Calculated properties

crystal & space group & system & functional & remark & result \\
\hline
orthorhombic C2H10N2Se5 & P21212 & - & vdW-DF2 & doubtful: it includes the strain energy of another functional's geometry & formation energy 0.04 eV per atom \\
tetragonal RuScNa2O6 & P4/mmm & P4/mmm ordered phase, 33% dissimilar pairs & rev-vdW-DF2 & - & magnetic moment 0.03 μB per atom \\
rhombohedral Al3Ga2InSb6 & R3 & - & hybrid DFT (HSE06) & - & calculated band gap 0.95 eV \\
YTaN2O & P4mm & - & hybrid DFT (HSE06) & - & density 7.444 g/cm³; mean distance to the nearest neighbour 2.008 Å; lattice constant a 3.894 Å; lattice constant c 4.617 Å; mean distance from the Y site to its 4 nearest neighbours 2.279 Å \\